{"compound": "amorphous HfO₂ surface with an OH density of 6.7 nm⁻²", "system": "reaction Hf(NO3)4 → Hf(NO3)3* + NO3* at a full inhibitor layer of acetic acid (bound by AcOH + OH* → C2H3O2* + H2O; 6.7 per nm²), less one molecule per cell,, cell footprint 1.19 nm², gas pressure set to 10 Pa", "method": "transition-state theory on r2SCAN+rVV10", "remark": "not checked against measurements; an unconfirmed saddle; one patch of a glass that a learned potential made; the product can fall back, so it assumes a further step that takes 1 s; with estimated vibrations", "log10 of the net rate per site in s⁻¹ at 150 °C, for this reaction in the absence of competing ones": -11.4, "log10 of the net rate per site in s⁻¹ at 250 °C, for this reaction in the absence of competing ones": -10.7, "log10 of the net rate per site in s⁻¹ at 350 °C, for this reaction in the absence of competing ones": -11.5}
{"compound": "Ru(0001) (clean surface)", "system": "reaction Si(NCO)4 → Si(NCO)3* + NCO* at a full inhibitor layer of (dimethylamino)trimethylsilane (bound by SiMe3(NMe2) → SiC5H14N* + ½ H2; 1.9 per nm²), less one molecule per cell,, cell footprint 1.57 nm², gas pressure set to 10 Pa", "method": "transition-state theory on optB88-vdW//r2SCAN+rVV10", "remark": "not checked against measurements; an unconfirmed saddle; with estimated vibrations", "Ea(from adsorbed state, 250 °C) in the Arrhenius rate law [eV]": 1.57, "decadic logarithm of the rate coefficient in s⁻¹ for reaction out of the adsorbed state at 250 °C": -2.1, "log10(k_rev/s⁻¹) at 250 °C": 6.8, "log₁₀ of the forward reaction rate per surface site (s⁻¹) at 250 °C, back reaction ignored": -2.1}
{"compound": "bare W(110)", "system": "MoOF4 adsorbed on a full inhibitor layer of bis(dimethylamino)dimethylsilane (bound by SiMe2(NMe2)2 → SiC4H12N* + C2H6N*; 1.3 per nm²), 1.48 nm² cell, gas at 10 Pa", "method": "transition-state theory on rev-vdW-DF2//r2SCAN+rVV10", "remark": "not checked against measurements; with estimated vibrations", "log10(equilibrium coverage) of the molecularly adsorbed species at 400 °C, as a fraction of sites and with reactions neglected": -5.6}
{"compound": "TiN (100), bare", "system": "TiBr4 adsorbed on a full inhibitor layer of aniline (bound by aniline → C6H6N* + ½ H2; 4.5 per nm²), supercell area of 1.78 nm²", "method": "r2SCAN+rVV10", "closest Br···H contact, Br of the molecule to H of an inhibitor [angstrom]": 3.00, "Ti height of the precursor above the pristine layer's top heavy atom [angstrom]": 3.7, "net Bader charge of the adsorbed molecule [e]": -0.24}
{"compound": "Cu(111) (clean surface)", "system": "reaction [C4H7O2]* + HfCl4 → Cl* + [C4H7O2]HfCl3* at a full inhibitor layer of butanoic acid (bound by nPrCOOH → C4H7O2* + ½ H2; 6.1 per nm²), less one molecule per cell,, supercell area of 1.48 nm²", "method": "optB88-vdW//r2SCAN+rVV10", "remark": "not checked against measurements", "adsorbed-product state energy with respect to the isolated reactants [eV]": -1.36}
{"compound": "α-cristobalite SiO2(101) with 4.9 OCH3 per nm²", "system": "reaction Ru(tmm)(CO)3 → Ru(tmm)(CO)2* + CO (Ru(tmm)(CO)3 = tricarbonyl(trimethylenemethane)ruthenium), 1.63 nm² cell", "method": "rev-vdW-DF2//r2SCAN+rVV10", "remark": "r2SCAN+rVV10 missed its lab check on barriers", "activation barrier from the adsorbed state [eV]": 1.88, "ΔETS (vs. separated reactants) [eV]": 1.47}
{"compound": "amorphous TiO2 with 4.1 OH per nm²", "system": "reaction O-[C3H9Si]* + TiCl4 → O-TiCl3* + [C3H9Si]Cl at a full inhibitor layer of (dimethylamino)trimethylsilane (bound by SiMe3(NMe2) + H* → SiC3H9* + C2H7N; 3.4 per nm²), 1.46 nm² cell, gas at 10 Pa", "method": "transition-state theory on HSE06-D3(BJ)//r2SCAN+rVV10", "remark": "not checked against measurements; one patch of a glass that a learned potential made; with estimated vibrations", "Ea(from adsorbed state, 250 °C) in the Arrhenius rate law [eV]": 1.45, "decadic logarithm of the rate coefficient in s⁻¹ for reaction out of the adsorbed state at 250 °C": -0.9, "log10(k_rev/s⁻¹) at 250 °C": 0.4, "log10 γ (γ = reaction probability per collision) at 250 °C": -7.1}
{"compound": "hexagonal La₂O₃(0001) surface with a hydroxyl density of 10.0 OH/nm²", "system": "reaction Ru(tmm)(CO)3 → Ru(tmm)(CO)2* + CO (Ru(tmm)(CO)3 = tricarbonyl(trimethylenemethane)ruthenium), supercell area of 1.20 nm²", "method": "ωB97M-V//r2SCAN+rVV10", "remark": "r2SCAN+rVV10 missed its lab check on barriers; a lower path may exist; other bonds change too; the slab has a lower form; the surface has many forms, and lower ones may exist", "ΔETS (vs. separated reactants) [eV]": 0.80}